First-principles data

| Crystal | Space group | Case | Theory | Average hole effective mass (G0W0) [m₀] |
|---|---|---|---|---|
| Ca2InGa2GeSi2O12F | P21/m | start: r²SCAN, carriers: holes | G0W0@r2SCAN, with spin-orbit coupling where it matters, averaged at 300 K | 3.49 |
| Ge2 O3 | R$\bar{3}$c, No. 167 | - | G0W0@r2SCAN, with spin-orbit coupling where it matters, averaged at 300 K, over all directions | 0.47 |
| O5 Si2 Tl2 | P6$_3$/mmc, No. 194 | - | G0W0@r2SCAN, with spin-orbit coupling where it matters, averaged at 300 K, over all directions | 2.76 |